Computed values

[r2SCAN+rVV10] bilayer Pb2As2Te5 (remark: this method failed a lab check: work of separation): separation energy per unit area = 0.355 J/m2
[r2SCAN+rVV10 with HSE06 band edges] K2Se(111)/trigonal La2O3(0001) heterointerface: barrier height for holes going from the film to the substrate = 1.90 eV, barrier height for electrons going from the substrate to the film = -0.416 eV